Calculated properties

Formula; Space group; Case; Functional; Result; experiment
HgSbAs; R3m; -; DFT (PBEsol); "lattice parameter along the a axis 3.896 Å; lattice constant c 17.87 Å; crystallographic density Dx 8.427 g cm⁻³; average nearest-neighbor distance 2.834 Å"; -
WRu2Ni; P4/mmm; -2% uniaxial strain along [001]; DFT (r2SCAN); "lattice parameter along the a axis 3.852 Å; lattice constant c 3.570 Å; crystallographic density Dx 13.94 g cm⁻³; average nearest-neighbor distance 2.626 Å; minimum first-shell distance around Ru 2.626 Å; maximum distance from Ru to its first-shell neighbors 2.724 Å"; -
Sr₅MgS₆; C2/m; -; hybrid DFT (HSE06); "lattice parameter along the a axis 7.243 Å; length of lattice vector b 12.55 Å; lattice constant c 7.233 Å; crystallographic density Dx 3.507 g cm⁻³; average nearest-neighbor distance 2.866 Å; conventional-cell β 109.5 degrees"; -
WFe₂Ni; P4/mmm; at p = 5 GPa; DFT (r2SCAN); "lattice parameter along the a axis 3.582 Å; lattice constant c 3.622 Å; crystallographic density Dx 12.66 g cm⁻³; average nearest-neighbor distance 2.533 Å; minimum first-shell distance around W 2.533 Å; maximum distance from W to its first-shell neighbors 2.547 Å"; -
Ta₂NbWC₃; R3m; -; DFT (r2SCAN); "lattice parameter along the a axis 3.106 Å; lattice constant c 30.25 Å; crystallographic density Dx 13.30 g cm⁻³; average nearest-neighbor distance 2.174 Å"; -
MgAs2O6; P-31m; -; DFT (r2SCAN); "lattice parameter along the a axis 4.774 Å; lattice constant c 4.532 Å; crystallographic density Dx 5.014 g cm⁻³; average nearest-neighbor distance 1.866 Å"; -
ScRhAu₂; P4/mmm; -; DFT (r2SCAN); "lattice parameter along the a axis 3.956 Å; lattice constant c 4.225 Å; crystallographic density Dx 13.60 g cm⁻³; average nearest-neighbor distance 2.798 Å"; -
CaRh₄P₃; P4/mmm; -; DFT (r2SCAN); "lattice parameter along the a axis 3.964 Å; lattice constant c 7.616 Å; crystallographic density Dx 7.558 g cm⁻³; average nearest-neighbor distance 2.436 Å"; -
ZnGa2S2Te2; P1; -; DFT (r2SCAN); "lattice parameter along the a axis 5.577 Å; length of lattice vector b 5.772 Å; lattice constant c 6.772 Å; crystallographic density Dx 4.818 g cm⁻³; average nearest-neighbor distance 2.404 Å; average distance between S and its 3 nearest neighbours 2.331 Å"; -
Cs₂KNaOI₂; Immm; -1.2% biaxial strain parallel to (001); DFT (r2SCAN); "lattice parameter along the a axis 4.786 Å; length of lattice vector b 5.726 Å; lattice constant c 19.07 Å; crystallographic density Dx 3.798 g cm⁻³; average nearest-neighbor distance 2.908 Å; minimum first-shell distance around O 2.393 Å"; -
GeS₂ (germanium disulfide); I4̄2d; +2.4% biaxial strain parallel to (110); hybrid DFT (HSE06); "lattice parameter along the a axis 5.741 Å; lattice constant c 9.229 Å; crystallographic density Dx 2.989 g cm⁻³; average nearest-neighbor distance 2.230 Å; minimum first-shell distance around Ge 2.230 Å; maximum distance from Ge to its first-shell neighbors 2.233 Å"; "unstrained GeS2 (II, I-42d): a = 5.48, c = 9.14 Å; unstrained GeS2 (phase not stated): density = 3.01 g/cm³"
ordered CdS₀.₇₅Te₀.₂₅; Cm; -; hybrid DFT (HSE06); "lattice parameter along the a axis 15.81 Å; length of lattice vector b 4.288 Å; lattice constant c 7.407 Å; crystallographic density Dx 5.037 g cm⁻³; average nearest-neighbor distance 2.588 Å; conventional-cell β 117.8 degrees"; -
MnNiF₆; R3̄; -; DFT (r2SCAN); "lattice parameter along the a axis 4.904 Å; lattice constant c 13.15 Å; crystallographic density Dx 4.140 g cm⁻³; average nearest-neighbor distance 1.836 Å"; a = 4.91, c = 13.17 Å (LiSbF6 type)
Cd4Zn2Se5Te; Cm; -; hybrid DFT (HSE06); "lattice parameter along the a axis 15.88 Å; length of lattice vector b 4.284 Å; lattice constant c 10.24 Å; crystallographic density Dx 5.457 g cm⁻³; average nearest-neighbor distance 2.566 Å; conventional-cell β 105.4 degrees"; -
Nb₂Tl; I4/mmm; -; DFT (r2SCAN); "lattice parameter along the a axis 3.519 Å; lattice constant c 9.536 Å; crystallographic density Dx 10.97 g cm⁻³; average nearest-neighbor distance 2.883 Å"; -
ordered Sn₀.₂Si₀.₄Ge₀.₄; Cm; at p = 1.5 GPa; DFT (r2SCAN); "lattice parameter along the a axis 13.40 Å; length of lattice vector b 4.034 Å; lattice constant c 9.888 Å; crystallographic density Dx 4.561 g cm⁻³; average nearest-neighbor distance 2.423 Å; minimum first-shell distance around Si 2.370 Å"; -